Task: estimate the DFT (PBE) result for rammelsbergite (NiAs2) in Pnnm (+1.6% biaxial strain in the (001) plane).
Answer: electronic density of states near the Fermi level (within about 0.2 eV) 0.428 states/eV per atom, strain energy 5.071 meV per atom and average in-plane stress (σxx + σyy)/2 (tensile > 0) 2.925 GPa

Q: What does DFT (PBEsol) give for TaTi3Si4 in Pmmm?
A: The electronic density of states near the Fermi level (within about 0.2 eV) is 0.580 states/eV per atom.

Q: What does r2SCAN meta-GGA give for tetragonal Os6Al2C in P4/mmm, no. 123?
A: The electronic density of states near the Fermi level (within about 0.2 eV) is 0.895 states/eV per atom.

Task: estimate the r2SCAN meta-GGA result for trigonal LiAuSn2 in P-3m1, no. 164 (under uniaxial strain of -1.5% in the [0001] direction).
Answer: electronic density of states near the Fermi level (within about 0.2 eV) 0.333 states/eV per atom and ⟨vF⟩ 10.16 10⁵ m/s

Task: estimate the DFT-LDA result for rhombohedral TaTiC2 in R-3m, no. 166 (at the lattice parameters of WTiC2).
Answer: electronic density of states near the Fermi level (within about 0.2 eV) 0.278 states/eV per atom and ⟨vF⟩ 7.030 10⁵ m/s

Task: estimate the DFT (PBEsol) result for a sheet of WNbSTe3.
Answer: electronic density of states near the Fermi level (within about 0.2 eV) 0.479 states/eV per atom and average in-plane Young's modulus of the sheet 83.17 N/m

Q: What does DFT (PBEsol) give for cubic CoRu2 in Fm-3m, no. 225?
A: The electronic density of states near the Fermi level (within about 0.2 eV) is 1.464 states/eV per atom, the ⟨vF⟩ is 3.163 10⁵ m/s, the spin polarization near EF is -13.20 % and the maximum spin magnetic moment on a single atom is 1.008 μB.

Q: What does DFT-LDA give for hexagonal TiCu in P-6m2, no. 187 (P = 4.5 GPa)?
A: The electronic density of states near the Fermi level (within about 0.2 eV) is 1.094 states/eV per atom and the ⟨vF⟩ is 2.861 10⁵ m/s.

Task: estimate the DFT (PBEsol) result for rhombohedral Au2In3Sb in R3m, no. 160 ((0001) biaxial strain, ε = -0.75%).
Answer: electronic density of states near the Fermi level (within about 0.2 eV) 0.373 states/eV per atom and average in-plane stress (σxx + σyy)/2 (tensile > 0) -0.518 GPa

Task: estimate the DFT (PBE) result for NiAs-type MnSb in P6_3/mmc, no. 194 ((0001) biaxial strain, ε = -2%).
Answer: electronic density of states near the Fermi level (within about 0.2 eV) 0.640 states/eV per atom, spin polarization near EF -16.07 %, maximum spin magnetic moment on a single atom 3.132 μB, strain energy 6.138 meV per atom and average in-plane stress (σxx + σyy)/2 (tensile > 0) -2.354 GPa
Measurements on unstrained MnSb (NiAs type, P63/mmc) find an ordered moment of 3.3 μB (powder, for Mn, 293 K, magnetic form factor extrapolated to zero scattering vector, neutron diffraction).

Task: estimate the PBE+D2 result for rhombohedral Cd2Sn2C3 in R3m, no. 160.
Answer: electronic density of states near the Fermi level (within about 0.2 eV) 0.207 states/eV per atom

Q: What does DFT (PBE) give for cubic fluorite SnO2 (remark: doubtful)?
A: The electronic density of states near the Fermi level (within about 0.2 eV) is 0.016 states/eV per atom.